{"compound": "antipolar orthorhombic (Pbca) ZrO2 with Nd on 6.25% of the cation sites and compensating vacancies on 1.56% of the O sites", "system": "clamped to the polar phase's (111) plane at 0% biaxial strain, in its own lowest orientation, one quasi-random Zr30Nd2O63 cell", "method": "LDA", "remark": "not checked against measurements", "shortest edge of the pseudocubic cell [Å]": 5.017, "middle edge of the pseudocubic cell [Å]": 5.065, "longest edge of the pseudocubic cell [Å]": 5.229}
{"compound": "tetragonal P42/nmc HfO2 with Ba substituting 6.25% of the cation sites and charge-compensating vacancies on 3.12% of the O sites", "system": "in-plane cell vectors of the polar phase's (111) plane scaled by 0% biaxial strain, own orientation of lowest energy, one special quasi-random Hf30Ba2O62 cell", "method": "r2SCAN+rVV10", "remark": "not checked against measurements; the tetragonal cell is distorted, and is tetragonal only on average", "shortest edge of the pseudocubic cell [Å]": 5.084, "middle edge of the pseudocubic cell [Å]": 5.154, "longest edge of the pseudocubic cell [Å]": 5.181}
{"compound": "tetragonal (P42/nmc) ZrO2 with Ba on 3.12% of the cation sites and Mo on 3.12% of the cation sites", "system": "stress-free, one quasi-random Zr30BaMoO64 cell", "method": "LDA", "remark": "not checked against measurements", "shortest edge of the pseudocubic cell [Å]": 5.056, "middle edge of the pseudocubic cell [Å]": 5.074, "longest edge of the pseudocubic cell [Å]": 5.142}
{"compound": "beryllium-doped Hf0.5Zr0.5O2, antipolar orthorhombic phase (Pbca), 3.12% of cation sites doped, 1.56% of oxygen sites vacant as compensation", "system": "in-plane cell vectors of the polar phase's (001) plane scaled by 0% biaxial strain, own orientation of lowest energy, one special quasi-random Zr16Hf15BeO63 cell", "method": "LDA", "remark": "not checked against measurements", "shortest edge of the pseudocubic cell [Å]": 4.971, "middle edge of the pseudocubic cell [Å]": 4.995, "longest edge of the pseudocubic cell [Å]": 5.191}
{"compound": "tetragonal P42/nmc ZrO2 with Al substituting 12.5% of the cation sites and charge-compensating vacancies on 3.12% of the O sites", "system": "in-plane cell vectors of the polar phase's (001) plane scaled by +2% biaxial strain, own orientation of lowest energy, one special quasi-random Zr28Al4O62 cell", "method": "PBEsol", "remark": "not checked against measurements; the tetragonal cell is distorted, and is tetragonal only on average", "shortest edge of the pseudocubic cell [Å]": 5.001, "middle edge of the pseudocubic cell [Å]": 5.120, "longest edge of the pseudocubic cell [Å]": 5.329}
{"compound": "tetragonal P42/nmc ZrO2 with Ba and Ta substituting 6.25% and 12.5% of the cations, respectively", "system": "relaxed lattice parameters and positions (zero stress), one Zr26Ta4Ba2O64 SQS, no configurational averaging", "method": "HSE06", "remark": "not checked against measurements; the tetragonal cell is distorted, and is tetragonal only on average", "shortest edge of the pseudocubic cell [Å]": 5.148, "middle edge of the pseudocubic cell [Å]": 5.177, "longest edge of the pseudocubic cell [Å]": 5.193}
{"compound": "monoclinic Hf0.5Zr0.5O2 of space group P21/c doped with Y at a 12.5% cation-site fraction and F at a 6.25% anion-site fraction", "system": "relaxed lattice parameters and positions (zero stress), one Hf14Zr14Y4O60F4 SQS, no configurational averaging", "method": "r²SCAN", "remark": "not checked against measurements", "shortest edge of the pseudocubic cell [Å]": 5.193, "middle edge of the pseudocubic cell [Å]": 5.223, "longest edge of the pseudocubic cell [Å]": 5.356}
{"compound": "tetragonal (P42/nmc) Hf0.5Zr0.5O2 with Y on 6.25% of the cation sites and H on 3.12% of the anion sites", "system": "stress-free, one quasi-random Hf15Zr15Y2O62H2 cell", "method": "PBEsol", "remark": "not checked against measurements", "shortest edge of the pseudocubic cell [Å]": 5.067, "middle edge of the pseudocubic cell [Å]": 5.078, "longest edge of the pseudocubic cell [Å]": 5.165}